## P in place of one Sc atom 4.8 Å below the Sc-terminated ScSi(010) surface, axes c < a < b, P relaxes off the site
r²SCAN+rVV10 on rescaled rev-vdW-DF2 geometries results
remark: the same calculation in rev-vdW-DF2 missed its lab check on pure metals
formation energy of substitutional P at the Sc site relative to PH3(g) − 3/2 H2(g) and Sc(s): 2.98 eV

## gas-phase ion-pair formation e⁻ + InMe3(NCMe) → InMe3⁻ + MeCN⁺ + e⁻, NCMe: acetonitrile
r²SCAN-D4//ωB97X-D3(BJ) results
remark: not checked against measurements
0 K thermochemical limit for the reaction: 11.80 eV

## polar orthorhombic (Pca21) ZrO2 with Ti on 3.12% of the cation sites, stress-free, one quasi-random Zr31TiO64 cell, single domain, axis 1 the long one and 3 along the polarization as counted from fluorite
r²SCAN+rVV10 results
remark: not checked against measurements
e33: -1.87 C m⁻²
e31: -2.20 C m⁻²
e32: -2.20 C m⁻²
e15: -0.37 C m⁻²
e24: 0.71 C m⁻²

## (40-41) twin boundary in WC-type TaN
r²SCAN results
remark: not checked against measurements
single-crystal cleavage work parallel to the boundary planes: 6.21 J/m²

## Co(EtCp) adsorbed on Co(0001)
rev-vdW-DF2 results
remark: this method missed its lab check
reaction energy of formation from solid cobalt, gaseous CH4 and gaseous H2: 6.11 eV

## β-Si3N4(0001) with 6.0 OH and 6.0 NH per nm², reaction N-H* + Hf(NO3)4 → N-Hf(NO3)3* + HNO3, 1.50 nm² cell
rev-vdW-DF2//r²SCAN+rVV10 results
remark: not checked against measurements; other bonds change too; the slab has a lower form
reaction energy to the adsorbed products, relative to the separated reactants: 0.18 eV
ΔE_rxn (separated reactants → separated products): 0.72 eV
energy cost of desorbing the volatile by-product: 0.54 eV

## CH3NH* → CH3N* + H* on the Al-terminated Al3Ta(110) surface
rev-vdW-DF2 results
remark: this method missed its lab check
activation energy from the adsorbed reactant: 1.41 eV

## monoclinic ZrO2(-111) with a bridging hydroxyl coverage of 4.5 OH/nm², reaction O-H* + O-HfCl3* → (O)2HfCl2* + HCl (later ligand exchange; following O-H* + HfCl4 → O-HfCl3* + HCl; the grafted Hf is bonded to two O and one OH of the surface), surface supercell of 1.33 nm²
r²SCAN+rVV10 results
ZPE correction to the reaction energy, with separated products as the final state: -0.16 eV

## F-43m SiGe containing 7.3×10²⁰ cm⁻³ of B_Ge defects (3.12% of Ge sites), neutral dopants arranged periodically in an ordered alloy, fixed undoped r2SCAN cell, without spin-orbit interaction
r²SCAN results
remark: not checked against measurements
Fermi level position below the valence band maximum: 0.289 eV
Fermi level position below the conduction band minimum: 1.046 eV

## gas-phase dissociative electron attachment e⁻ + AsH2(OiPr) → AsH(OiPr)⁻ + H
ωB97M-V//ωB97X-D3(BJ) results
remark: not checked against measurements
0 K thermochemical limit for the reaction: 1.87 eV

## unsupported (-101) nanosheet comprising 10 cationic layers of m-HfO2 (P21/c), uncovered surfaces
one-shot HSE06 on r²SCAN+rVV10 orbitals and geometries results
remark: this method missed its lab check; the k-mesh can miss a band edge
ionisation energy from the bulk band edge (mean of both faces): 7.74 eV

## CuAl (#12), Al-on-Cu antisite (Al_Cu), Cu 2a site, β = 125°
r²SCAN + dilute-defect thermodynamics results
remark: not checked against measurements
low-temperature effective formation energy at exact stoichiometry: 0.46 eV

## wurtzite AlN alloyed with La at 16.7% of cation sites, where La-containing and La-free basal cation planes alternate, single-domain configuration, supercell of Al40La8N48, σij = 0 for all components
HSE06 results
remark: the same calculation in r2SCAN+rVV10 missed its lab check
d33: 5.2 pm/V
d31: -2.5 pm/V
d15: -8.1 pm/V
film piezoelectric modulus d33,f under substrate clamping, along c: 3.57 pm/V

## the reaction CH3C(O)2CC(CH2)O* → CH3C(O)O* + CH2C(C)O* on Mo(111)
RPBE//rev-vdW-DF2 results
remark: not checked against measurements
reaction energy E_rxn, non-interacting separate adsorbates: -0.98 eV

## a-InGaZnO4 with OH coverage of 6.9 nm⁻², In atom (in C2H7InNO; bonded to O and N, and to 2 O of the surface) of the adsorbed product of the step O-In(NMe2)2* + H2O → O-In(NMe2)(OH)* + HNMe2 (earlier: In(NMe2)3 monomer binds at O-H and loses NMe2 as HNMe2), 0.86 nm⁻² coverage
r²SCAN ΔSCF on r²SCAN+rVV10 geometries results
remark: its lab check passed, but had no case like this; one small patch, and a learned potential made the glass; the surface is metastable, as it has a lower form; the product may have lower forms
indium 3d5/2 core-electron binding energy shift (ΔCEBE) from the same level in the substrate: 0.92 eV
In 3d5/2 core-level shift excluding final-state screening, relative to the same line of the substrate: 0.62 eV
screening component of the substrate-referenced indium 3d5/2 binding-energy shift: 0.30 eV

## amorphous SiO2 on amorphous InGaZnO4, Zn atom (bonded to 4 O at 1.96 to 2.08 Å; 4.4 Å from the defect's centre; 4.1 Å into the amorphous InGaZnO4 from the interface) at a Ga vacancy with added H (charge +1; spin moment 1 μB; 2.8 Å into the amorphous InGaZnO4 from the interface) in a stack
HSE06 ΔSCF results
remark: atoms' shifts narrowly missed their lab check; one small model of the interface; the mean of any spin-split line; includes a wider rearrangement of the stack
ΔBE(Zn 2p) vs. the interior mean of defect-free amorphous InGaZnO4: 0.65 eV

## Hf0.5Zr0.5O2, polar orthorhombic phase (Pca21), (011) growth plane, +3% biaxial strain, disorder represented by a single quasi-random Hf16Zr16O64 supercell
PBEsol results
remark: not checked against measurements
average clamped static dielectric constant: 28.6
clamped out-of-plane dielectric constant of the film (static): 28.6
mean high-frequency relative permittivity: 5.30
static dielectric tensor component ε11 at fixed strain, with 1 along the long axis a: 23.4
clamped static relative permittivity along b: 31.0
static relative permittivity εr along the polar c-axis at constant strain: 31.2

## In,Ta-codoped polar orthorhombic HfO2 (Pca2₁) with 3.12% In and 3.12% Ta on the cation sites, all stresses relaxed to zero, one SQS model Hf30InTaO64, homogeneous (not domain-wall) switching with polar and spacer layers swapped
r²SCAN+rVV10 results
mean anion displacement relative to the cations: 0.571 Å
anion effective charge Z_eff averaged over its displacement: -1.95 e

## bare (001) surface of C54-TiSi2, surface Si atom (bonded to Si and 4 Ti, and to Al of the adsorbate; 0.2 Å below the adsorbate-free surface's top heavy atom) beside reacted AlCl3 (inserted into a surface bond), 0.64 nm⁻² coverage
r²SCAN ΔSCF on r²SCAN+rVV10 geometries results
remark: its lab check passed, but had no case like this; the thin slab distorts; the surface is metastable, as it has a lower form; other products may be lower
BE(Si 2p3/2) relative to the Fermi edge with single-line experimental calibration: 98.94 eV
silicon 2p3/2 core-electron binding energy shift (ΔCEBE) from the same level in the substrate: -0.04 eV
Si 2p3/2 core-level shift excluding final-state screening, relative to the same line of the substrate: 0.08 eV
screening component of the substrate-referenced silicon 2p3/2 binding-energy shift: -0.12 eV

## the gas-phase dissociative electron attachment e⁻ + Ru(EtCp)2 → Ru(EtCp)⁻ + EtCp
PBE0-D3(BJ)//ωB97X-D3(BJ) results
remark: not checked against measurements; a ground state's spin is unsure
0 K thermochemical limit for the reaction: 5.34 eV

## OH_ads → H_ads + O_ads on RhAl(110), Al/Rh-terminated
harmonic transition-state theory on optB88-vdW//rev-vdW-DF2 results
remark: the same calculation in rev-vdW-DF2 missed its lab check on barriers
log10 kf(200 °C) in s⁻¹: 5.4
log10 kf(300 °C) in s⁻¹: 6.7
log10 kf(400 °C) in s⁻¹: 7.6
log₁₀(k_−1/s⁻¹), reverse step, per site with θ = 1 for each reacting adsorbate, T = 300 °C: 2.5

## body-centered cubic strontium, r²SCAN geometry
r²SCAN + spin-orbit coupling + Boltzmann transport with a constant mean free path results
remark: the same calculation in r2SCAN missed its lab check
Hall carrier concentration nH at 295 K (from the magnitude of the mean RH): 7.97 ×10²² cm⁻³
carrier Hall mobility normalised to a mean free path of 1 nm at 295 K: 0.294 cm2/V·s

## amorphous In-Ga-Zn oxide (In:Ga:Zn = 1:1:4), O atom (bonded to 1 In, 1 Ga and 2 Zn; 3.32 Å from the defect) at an O vacancy holding two H (charge +2; as one H on metal and a hydroxyl; the missing O was bonded to 1 In and 3 Zn; nearest metals Zn at 1.9 Å, Zn at 2.0 Å, Zn at 2.4 Å, In at 2.6 Å and Ga at 3.1 Å)
r²SCAN results
remark: such values missed their lab check; a learned potential made the glass
¹⁷O C_Q: -1.80 MHz
asymmetry parameter η of the electric field gradient tensor: 0.77

## single gas-phase pair of neutral Zr and Pt atoms, pair energy minus the sum of the isolated-atom energies, lowest state found
scalar-relativistic ωB97M-V results
remark: not checked against measurements; lacks spin-orbit coupling, which matters here
interaction energy at a separation of 1.8 Å: -0.057 eV
interaction energy at a separation of 2 Å: -3.392 eV